Compound; Symmetry; Theory; Result
LuKGe₂O₆; C2/c, No. 15; DFT-r2SCAN; "electron mass 4° off the ab-plane normal 0.39 mₑ; electron effective mass at 4° from the a axis 0.47 mₑ; me*[010] 0.52 mₑ"
Cu₂CoZr; I4/mmm, No. 139; DFT-r2SCAN; "elastic modulus c11 207 GPa; elastic modulus c12 156 GPa; elastic modulus c13 127 GPa; elastic modulus c33 223 GPa; elastic modulus c44 81.5 GPa; elastic modulus c66 36.0 GPa"
C20H20N6O8Zn; P-1; r²SCAN+rVV10; E_form -0.37 eV per atom
KMnVCl6; P312; r²SCAN+U+rVV10; "EFG tensor eigenvalue Vzz for Cl -8.09 ×10²¹ V/m²; Cl quadrupolar asymmetry parameter ηQ 0.86; Cl quadrupolar coupling constant CQ (absolute value) 16.0 MHz; highest-frequency Cl NQR line 8.93 MHz"
RuMgSi; Pnma, No. 62; DFT-r2SCAN; "4d orbital population per Ru atom (occupied states) 7.8; ruthenium 4d band centre (filled states only, Fermi level at zero) -2.43 eV; 3p orbital population per Si atom (occupied states) 3.1; silicon 3p band centre (filled states only, Fermi level at zero) -3.65 eV"
InY₃Se₂; Immm, No. 71; r²SCAN+rVV10; "EFG tensor eigenvalue Vzz for In 13.6 ×10²¹ V/m²; In quadrupolar asymmetry parameter ηQ 0.42; In quadrupolar coupling constant CQ (absolute value) 253 MHz; highest-frequency In NQR line 41.6 MHz; EFG tensor eigenvalue Vzz for Se 1.17 ×10²¹ V/m²; Se quadrupolar asymmetry parameter ηQ 0.20"
AgRhF6; P-1; DFT-r2SCAN; "elastic modulus c24 5.4 GPa; elastic modulus c25 -7.5 GPa; elastic modulus c26 -1.6 GPa; elastic modulus c34 -8.0 GPa; elastic modulus c35 6.3 GPa; elastic modulus c36 -1.5 GPa"
NpMn₂Tl₂Se₄; C2/m, No. 12; r²SCAN+rVV10; calculated Eg 0.00 eV
B2 PtSc; Pm-3m, No. 221; DFT-r2SCAN; "reflectance dip wavelength 450 nm; reflectivity at the dip 12 %"
InHf₄C₂P; P-6m2, No. 187; DFT-r2SCAN; "hafnium 5d density of states at the Fermi energy per eV per hafnium atom 0.56; indium 5s density of states at the Fermi energy per eV per indium atom 0.027; indium 5p density of states at the Fermi energy per eV per indium atom 0.16; carbon 2p density of states at the Fermi energy per eV per carbon atom 0.070; phosphorus 3p density of states at the Fermi energy per eV per phosphorus atom 0.19"
AuPdAgF₆; P4₂nm, No. 102; DFT-r2SCAN; density 6.44 g/cm³
CaSb₂O₉P₂; Pnma, No. 62; DFT-r2SCAN; "2p orbital population per O atom (occupied states) 5.1; oxygen 2p band centre (filled states only, valence band top at zero) -3.92 eV"
Fe₂TlS₂; Cmcm, No. 63; DFT-r2SCAN; E_form -0.47 eV per atom
Ga₂CoSc; Cmcm, No. 63; DFT-r2SCAN; ρλ product along the least favorable axis 12.6 ×10⁻¹⁶ Ω m²
Ca3MnFe2O8; P21; r²SCAN+U; bulk modulus B0 154 GPa
FeAcPoO₆; P-31c, No. 163; r²SCAN+U; "antiferromagnetic transition temperature 3.1 K; TMF 6.7 K; paramagnetic Curie temperature θp -15 K; magnon bandwidth W 1.1 meV; maximum magnon velocity 0.78 km s⁻¹; velocity of the slowest spin waves 0.06 km s⁻¹"